First-principles data

compound  space group  theory  result
Ba2Ca2BiSbO  I4mm  r²SCAN+rVV10 and r²SCAN  highest electromechanical coupling k² in the thickness-shear mode 0.1 %; maximum e_31,f of a clamped film 0.10 C/m2; highest piezoelectric harvester figure of merit 0.05 GPa
Pt5AlP (platinum aluminum phosphide)  P4/mmm  HSE06 + spin-orbit coupling  undoped electrical conductivity over relaxation time along the a axis at 300 K 160 ×10¹⁸ per Ω m s; undoped electrical conductivity over relaxation time along the a axis at 600 K 160 ×10¹⁸ per Ω m s; undoped electrical conductivity over relaxation time along the a axis at 900 K 170 ×10¹⁸ per Ω m s; conductivity-to-relaxation-time ratio (undoped, c direction, 300 K) 260 ×10¹⁸ per Ω m s; conductivity-to-relaxation-time ratio (undoped, c direction, 600 K) 260 ×10¹⁸ per Ω m s; conductivity-to-relaxation-time ratio (undoped, c direction, 900 K) 260 ×10¹⁸ per Ω m s